{"formula": "Hf4Se5Te3", "sg": "Pm", "case": "sheet, 1 layer", "xc": "TM", "electron affinity [eV]": 4.91}
{"formula": "orthorhombic Ga2AlPAs2", "sg": "#44", "case": "(010) facet, 11.9 Å thin film", "xc": "MS2", "electron affinity [eV]": 4.23}
{"formula": "ZnInNO", "sg": "Pca21", "case": "(100) surface, 14.7 Å film", "xc": "SOGGA", "electron affinity [eV]": 4.94}
{"formula": "CdI2", "case": "Hg substituting for Cd in a sheet, 1 in 16", "xc": "DFT-HSE06", "electron affinity [eV]": 4.12}